Simulation summary

r²SCAN predicts that CuAg₅Au₂ (Pbam) has a N(E_F) including spin-orbit coupling of 0.27 per eV per atom.

r²SCAN predicts that MgTi₂Ir₅B₂ (P4/mbm) has a N(E_F) including spin-orbit coupling of 0.19 per eV per atom and a cohesive energy per atom with spin-orbit coupling (SOC) of 6.24 eV atom⁻¹.

r2SCAN+rVV10 predicts that HgTaSe₂ (P6̄m2) has a N(E_F) including spin-orbit coupling of 0.57 per eV per atom.

r²SCAN predicts that Ca₈RhAu₂ (C2/m) has a N(E_F) including spin-orbit coupling of 0.83 per eV per atom.

r2SCAN+rVV10 predicts that BaInBi₂ (C2/c) has a N(E_F) including spin-orbit coupling of 0.42 per eV per atom.

r²SCAN predicts that Ni₆Zn₅Sn (Cmmm) has a N(E_F) including spin-orbit coupling of 0.39 per eV per atom.

r²SCAN predicts that Pt4Sn12Bi (Im-3) has a N(E_F) including spin-orbit coupling of 0.54 per eV per atom.

r²SCAN predicts that Mg₅WRh₆ (Immm) has a N(E_F) including spin-orbit coupling of 0.35 per eV per atom and a cohesive energy per atom with spin-orbit coupling (SOC) of 4.48 eV atom⁻¹.

r2SCAN+U+rVV10 gives CsCuMn₂I₈ (P3̄) a N(E_F) including spin-orbit coupling of 0.41 per eV per atom.

r²SCAN gives Hf₄MoZn₃ (P4/mmm) a N(E_F) including spin-orbit coupling of 0.52 per eV per atom.

r²SCAN predicts that SrIrCu₂ (R3m) has a N(E_F) including spin-orbit coupling of 0.53 per eV per atom.

r²SCAN predicts that Co3Pt13 (Amm2) has a N(E_F) including spin-orbit coupling of 1.00 per eV per atom and a cohesive energy per atom with spin-orbit coupling (SOC) of 5.06 eV atom⁻¹.

r²SCAN predicts that Mg₆PtGa₂ (P6̄2m) has a N(E_F) including spin-orbit coupling of 0.36 per eV per atom.

r²SCAN gives TaPt₆In (P4/mmm) a N(E_F) including spin-orbit coupling of 0.14 per eV per atom.

r2SCAN+rVV10 gives Rb₃PaPu₂S₆ (C2/m) a N(E_F) including spin-orbit coupling of 0.65 per eV per atom.

r²SCAN predicts that LaPt₂CuGa (I4̄m2) has a N(E_F) including spin-orbit coupling of 0.45 per eV per atom.

r²SCAN gives Ta6Mo5Sn (Immm) a N(E_F) including spin-orbit coupling of 0.58 per eV per atom.

r²SCAN predicts that IrIn₆ (P4/mmm) has a N(E_F) including spin-orbit coupling of 0.44 per eV per atom.

r2SCAN+rVV10 gives ZrTeS (Pm) a N(E_F) including spin-orbit coupling of 0.51 per eV per atom.

r²SCAN predicts that TiTa8 (I4/mmm) has a N(E_F) including spin-orbit coupling of 1.45 per eV per atom and a cohesive energy per atom with spin-orbit coupling (SOC) of 7.17 eV atom⁻¹.

r2SCAN+rVV10 gives Tl₄AgSn₃Br₁₂ (Im3̄m) a N(E_F) including spin-orbit coupling of 0.18 per eV per atom.

r2SCAN+rVV10 gives Gd2TeI2 (R-3m) a N(E_F) including spin-orbit coupling of 0.33 per eV per atom.

When Hf (hexagonal, P63/mmc) is measured, the cohesive energy is 6.44 eV per atom. r²SCAN predicts that Hf (P63/mmc) has a N(E_F) including spin-orbit coupling of 1.17 per eV per atom and a cohesive energy per atom with spin-orbit coupling (SOC) of 5.96 eV atom⁻¹.

r²SCAN gives Y₂PdPt₄Ga₃ (P4̄m2) a N(E_F) including spin-orbit coupling of 0.39 per eV per atom.

r²SCAN predicts that Mg₃IrAg (Cmcm) has a N(E_F) including spin-orbit coupling of 0.34 per eV per atom.

r²SCAN gives Cu₄SbP₁₀ (R3m) a N(E_F) including spin-orbit coupling of 0.20 per eV per atom.

r²SCAN gives CrPd9Au2 (P4/mmm) a N(E_F) including spin-orbit coupling of 1.29 per eV per atom.

r²SCAN predicts that Sr₇YbIr₂O₁₂ (R32) has a N(E_F) including spin-orbit coupling of 0.38 per eV per atom.

r²SCAN predicts that VIr7 (Fm-3m) has a N(E_F) including spin-orbit coupling of 0.65 per eV per atom and a cohesive energy per atom with spin-orbit coupling (SOC) of 6.43 eV atom⁻¹.

r²SCAN gives RhPt (P4/mmm) a N(E_F) including spin-orbit coupling of 1.54 per eV per atom and a cohesive energy per atom with spin-orbit coupling (SOC) of 5.23 eV atom⁻¹.

r²SCAN gives Hf4Ru12C3 (P4/mmm) a N(E_F) including spin-orbit coupling of 0.54 per eV per atom and a cohesive energy per atom with spin-orbit coupling (SOC) of 6.69 eV atom⁻¹.

r²SCAN predicts that MnCoRuSn (F4̄3m) has a N(E_F) including spin-orbit coupling of 0.31 per eV per atom.